rigid-ion Morse (force field) gives olivine magnesium orthosilicate (uniaxial strain ∥ [100]: -1.6%) an energy relative to the unstrained cell of 1.239 meV/atom and a uniaxial stress, positive in tension of -2.383 GPa.
MACE-MPA-0 (machine-learned potential) predicts that cubic perovskite BaFeO3 ((001) plane strained biaxially by +1%, remaining dimensions unchanged) has an energy relative to the unstrained cell of 2.311 meV/atom and a mean in-plane stress, positive in tension of 2.754 GPa.
PBEsol predicts that Ba3 Nb2 O9 Pb1 in P6_3/mmc (-1% equibiaxial strain in (0001)) has an energy relative to the unstrained cell of 1.874 meV/atom and a mean in-plane stress, positive in tension of -1.745 GPa.
PBEsol gives MgCdF4 in Cmmm (-0.5% biaxial strain in the (001) plane) an energy relative to the unstrained cell of 0.452 meV/atom and a mean in-plane stress, positive in tension of -0.703 GPa.
CHGNet 0.3.0 (machine-learned potential) predicts that IGZO in R3m (uniaxial strain ∥ [0001]: +3%) has an energy relative to the unstrained cell of 4.684 meV/atom and a uniaxial stress, positive in tension of 4.201 GPa.
GFN1-xTB (tight binding) predicts that CSi9 in Cm (-3.6% uniaxial strain along [001], other dimensions held) has an energy relative to the unstrained cell of 16.11 meV/atom and a uniaxial stress, positive in tension of -7.499 GPa.
PBEsol gives a two-dimensional (2D) nanosheet of Bi2 Se1 Te2 (in-plane εxx = εyy = +2.4%) an energy relative to the unstrained cell of 8.264 meV/atom and a mean in-plane stress, positive in tension of 1.695 N/m.
GFN1-xTB (tight binding) gives boron nitride in P-6m2 (uniaxially strained by +1% along [11-20], zero transverse strain) an energy relative to the unstrained cell of 2.373 meV/atom and a uniaxial stress, positive in tension of 8.134 GPa.